PBE predicts that PbZnSSe (#160) (remark: doubtful) has a directionally averaged hole effective mass (harmonic mean) of 0.642 m0.